Simulation summary

Q: What does DFT-HSE06 give for interstitial Mo in monoclinic HfO2 (space group P21/c) (net spin 1 μB at charge -1 and 0 μB at charge -2) (remark: the carrier changes its orbital on the way; such barriers missed their lab check, and real ones can be far lower)?
A: The classical capture barrier from the configuration-coordinate curves (electron capture at charge -1) is 0.09 eV and the Marcus capture barrier (electron capture at charge -1) is 0.06 eV.